First-principles data

Compound & Space group & Theory & Result \\
\hline
NdC4SeI & P-3m1 & DFT-r2SCAN & heat of formation -0.8 eV atom⁻¹ \\
Cs$_2$CrI$_4$Br & P4/mmm & r2SCAN+U & cell volume per atom 45 A^3/atom \\
Ca$_4$Y$_3$Ir$_3$ & Im$\bar{3}$m & DFT-r2SCAN & ρ 6.39 g/cm3; formation energy with respect to competing phases 88 meV atom⁻¹; crystal binding energy relative to isolated atoms 4.68 eV atom⁻¹; total DOS at the Fermi energy 0.72 per eV per atom \\
CaBi$_2$Cl$_2$ & P$\bar{3}$m1 & DFT-HSE06 & computed smallest direct gap 0.77 eV \\
Zr2Nb7Se & P4/mmm & r2SCAN+rVV10 & computed E$_g$ 0.0 eV \\
MnCoRhSi & F$\bar{4}$3m & DFT-r2SCAN & cell volume per atom 12 A^3/atom \\
ordered Mg$_{0.5}$Hg$_{0.5}$ & Pm$\bar{3}$m & DFT-r2SCAN & G-modulus 12.7 GPa; E-modulus 35 GPa \\
Gd2Ir7 & R-3m & DFT-r2SCAN & cell volume per atom 18 A^3/atom \\